InGaAl2O6 [Cm, monoclinic] was studied in GGA-PBEsol (remark: doubtful: the cell and its end members may not have kept one structure), where its excess enthalpy over a mechanical mixture of Cm GaAlO$_3$ and Cm InAlO$_3$ equals -17.88 meV atom⁻¹.